ωB97M-V with measured sublimation enthalpies run on reaction Ni(Me-amd)2(g) + 2 Al(C2H5)3(g) → Ni(s) + 2 Al(Me-amd)(C2H5)2(g) + C2H4(g) + C2H6(g), Me-amd: N,N'-dimethylacetamidinate (remark: this method missed its lab check) finished: 298 K reaction enthalpy = -4.30 eV
transition-state theory on r²SCAN+rVV10 run on amorphous SiO2, one HF molecule, at one cell's bottleneck, in a ring of 9 Si and 9 O atoms, centred 2.19 Å from the nearest atom of the undisturbed glass, closest contact H to O 1.76 Å (remark: not checked against measurements; a learned potential made the glass; may hold only below about 10^4 Pa; uncertain by an order of magnitude or more; a real film may be far more permeable) finished: log10 P at 25 °C for that cell (dilute-gas permeability P in mol/(m·s·Pa)) = -17.1
r²SCAN+rVV10//rev-vdW-DF2 run on NH(ads) → H(ads) + N(ads) on Rh(111) at 7.9 nm⁻² NH precoverage, A = 1.01 nm² (remark: not checked against measurements; the slab's lower magnetic state isn't used) finished: ΔrE for separately adsorbed species = 0.24 eV
PBE0-D3(BJ)/SMD//B3LYP-D4 with 12 explicit outer waters run on aqueous half-reaction [Cu(H2O)6]³⁺ + e⁻ ⇌ [Cu(H2O)6]²⁺ (remark: the method's mean absolute error on like measurements is 0.19 V; a species often fell apart among outer waters) finished: standard potential E° vs. SHE = 2.57 V
rev-vdW-DF2//r²SCAN+rVV10 run on clean Ru(0001), reaction Hf(NMe2)4 → C8H23HfN4* + H* (by C-H scission; Hf(NMe2)4 = tetrakis(dimethylamido)hafnium) at a full inhibitor layer of butanethiol (bound by BuSH → C4H9S* + ½ H2; 5.7 per nm²), supercell area of 1.57 nm² (remark: not checked against measurements; a surface atom is drawn up, over an unknown barrier; from a constrained structure, not a true saddle) finished: apparent barrier (transition state vs. separated reactants) = 4.79 eV, Ea from the adsorbed state = 5.28 eV, shift of the transition-state energy by the inhibitor, inhibited less uninhibited surface, each at its best site = 7.63 eV
PBE0-D3(BJ)//ωB97X-D3(BJ) run on NH2⁻ formation from gaseous YBr2(NH2) by electron-induced ion-pair dissociation, leaving YBr2⁺ (remark: not checked against measurements) finished: 0 K thermochemical threshold energy = 10.22 eV
PBE0-D3(BJ) run on the gas-phase reaction Al(dmap)Cl2 → Al(CH3NCH2CH(CH3)O)Cl2 + CH3, dmap: 1-dimethylamino-2-propoxide (remark: not checked against measurements) finished: 298 K enthalpy of reaction = 316.2 kJ/mol, ΔS at 298 K and 1 bar = 193 J/(mol K)
harmonic transition-state theory on optB88-vdW//rev-vdW-DF2 run on reaction Al(CH3)3* → Al(CH3)2* + CH3* on Al/Ni-terminated NiAl(110) precovered with 3.7 (Cp) per nm², A = 1.64 nm² (remark: the same calculation in rev-vdW-DF2 missed its lab check on clean surfaces' barriers; the barrier may be too high, as the path starts above the reactants' lowest state; the saddle has no imaginary mode on a rigid slab; the saddle is mainly another motion than the bond's breaking; may be too fast, as any rise to the separated fragments isn't counted) finished: common logarithm of the reaction probability per surface collision from the gas phase at 300 °C, layer blocking not included = -10.9
r²SCAN+rVV10 run on Al(110) + 6.7 Br/nm² (adsorbed on the bare surface), cell area 0.90 nm² (remark: this method missed its lab check on level shifts) finished: Φ = 5.01 eV, work function change upon surface modification = 0.83 eV
HSE06+rVV10 on r²SCAN+rVV10 geometries run on Mn adatom on substrate-free graphene with a nanopore of four missing atoms (one C and its three nearest neighbours) (remark: the same calculation in r2SCAN+rVV10 missed its lab check) finished: E_ads at the most favorable site, referenced to the isolated atom, positive for binding = 3.04 eV, most favorable site energy, adatom on the perfect sheet as reference = -3.00 eV
transition-state theory on r²SCAN-D4//PBE0-D3(BJ) run on gas-phase reaction TiCl3(NEtMe) → TiCl3(NHMe) + C2H4 (remark: not checked against measurements) finished: lg(k∞/s⁻¹) at T = 200 °C = -17.1, lg(k∞/s⁻¹) at T = 300 °C = -11.7, lg(k∞/s⁻¹) at T = 400 °C = -7.8
RPBE//rev-vdW-DF2 run on splitting of surface-bound H2O into surface-bound OH and one hydrogen adatom on the silicon/titanium-terminated (131) face of C54 TiSi2 (a-axis shortest, c-axis longest) (remark: not checked against measurements) finished: ΔrE for separately adsorbed species = -0.54 eV